compound & system & functional & remark & result \\
\hline
W(110), with half a layer of O in threefold hollows (2×1) & Cl atom (in Cl3Ti; bonded to Ti, and to W of the surface) of the adsorbed product of the step TiCl4 → TiCl3* + Cl*, coverage 0.88 per nm² & RPBE ΔSCF on r²SCAN+rVV10 geometries & its lab check passed, but had no case like this; the product may have lower forms & core-level Cl 2p3/2 binding energy (from the Fermi level, calibrated to one measured line) 198.96 eV \\
clean β-Si$_3$N$_4$(10$\bar{1}$0) surface & Cl atom (in ClH2Si; bonded to Si) of reacted SiH2Cl2 (split into ClH2Si (on N) and Cl (on Si)), at a coverage of 0.76/nm² & HSE06 ΔSCF on r²SCAN+rVV10 geometries & its lab check passed, but had no case like this; other products may be lower & core-level Cl 2p3/2 binding energy (from the vacuum level of the adsorbate-free surface, calibrated to one measured line) 205.41 eV \\
pristine MgO(100) & Cl atom (bonded to Si, and to Mg of the surface; Cl-Si 2.11 Å, Cl-surface Mg 2.75 Å) of intact adsorbed SiHCl3, at a coverage of 0.71/nm² & PBEsol ΔSCF on r²SCAN+rVV10 geometries & its lab check passed, but had no case like this; a bond of the surface opens & core-level Cl 2p3/2 binding energy (from the vacuum level of the adsorbate-free surface, calibrated to one measured line) 204.20 eV \\
clean (111) surface of palladium & Cl atom (bonded to 3 Pd of the surface) of the adsorbed product of the step WCl5 → WCl4* + Cl*, at a coverage of 0.95/nm² & PBEsol ΔSCF on r²SCAN+rVV10 geometries & its lab check passed, but had no case like this; the product may have lower forms & core-level Cl 2p3/2 binding energy (from the Fermi level, calibrated to one measured line) 198.11 eV \\
pristine TiN(100) & Cl atom (bonded to Si) of intact adsorbed SiH3Cl, at a coverage of 0.86/nm² & RPBE ΔSCF on r²SCAN+rVV10 geometries & its lab check passed, but had no case like this; at best metastable, as a reacted form is lower; the hole is probably overscreened in this small cell; a charge-transfer final state, so the main line may lie higher & core-level Cl 2p3/2 binding energy (from the Fermi level, calibrated to one measured line) 199.30 eV \\
clean β-Ga$_2$O$_3$(010) surface & Cl atom (in Cl3Zr; bonded to Zr) of reacted ZrCl4 (split into Cl3Zr (on Ga and O) and Cl (on Ga)), at a coverage of 0.73/nm² & r²SCAN ΔSCF on r²SCAN+rVV10 geometries & its lab check passed, but had no case like this; the surface is metastable, as it has a lower form; other products may be lower & core-level Cl 2p3/2 binding energy (from the vacuum level of the adsorbate-free surface, calibrated to one measured line) 203.66 eV \\
clean m-ZrO$_2$($\bar{1}$11) & Cl atom (in Cl3Ti; bonded to Ti, and to 2 Zr of the surface) of the adsorbed product of the step TiCl3* → TiCl2* + Cl* (earlier: TiCl4 dissociates at its bond to Cl), at a coverage of 0.75/nm² & r²SCAN ΔSCF on r²SCAN+rVV10 geometries & its lab check passed, but had no case like this; the product may have lower forms & core-level Cl 2p3/2 binding energy (from the vacuum level of the adsorbate-free surface, calibrated to one measured line) 203.53 eV \\
clean (111) surface of rhodium & Cl atom (bonded to Mo, and to 2 Rh of the surface; one of 2 alike) of intact adsorbed MoCl5, at a coverage of 1.01/nm² & RPBE ΔSCF on r²SCAN+rVV10 geometries & its lab check passed, but had no case like this; includes a rearrangement of the slab & core-level Cl 2p3/2 binding energy (from the Fermi level, calibrated to one measured line) 198.66 eV \\
pristine AlN(10$\bar{1}$0) & Cl atom (bonded to Al of the surface) of reacted SiHCl3 (split into Cl2HSi (on Al and N) and Cl (on Al)), at a coverage of 1.08/nm² & PBEsol ΔSCF on r²SCAN+rVV10 geometries & its lab check passed, but had no case like this; other products may be lower & core-level Cl 2p3/2 binding energy (from the vacuum level of the adsorbate-free surface, calibrated to one measured line) 203.90 eV \\
clean m-HfO$_2$($\bar{1}$11) & Cl atom (bonded to Al, and to Hf of the surface; one of 2 alike) of intact adsorbed AlCl3, at a coverage of 0.76/nm² & r²SCAN ΔSCF on r²SCAN+rVV10 geometries & its lab check passed, but had no case like this & core-level Cl 2p3/2 binding energy (from the vacuum level of the adsorbate-free surface, calibrated to one measured line) 204.55 eV \\
hydroxylated α-cristobalite SiO$_2$(101) (single silanols, 4.9 OH/nm²) & Cl atom (in a molecule with no bond to the surface; bonded to Hf; one of 2 alike) of intact adsorbed HfCp2Cl2, at a coverage of 0.61/nm² & PBEsol ΔSCF on r²SCAN+rVV10 geometries & its lab check passed, but had no case like this & core-level Cl 2p3/2 binding energy (from the vacuum level of the adsorbate-free surface, calibrated to one measured line) 204.34 eV \\
Si(111), with one OH on each top Si atom & Cl atom (bonded to Hf; one of 4 alike) of intact adsorbed HfCl4, coverage 0.87 per nm² & HSE06 ΔSCF on r²SCAN+rVV10 geometries & its lab check passed, but had no case like this; an idealized termination & core-level Cl 2p3/2 binding energy (from the vacuum level of the adsorbate-free surface, calibrated to one measured line) 203.27 eV \\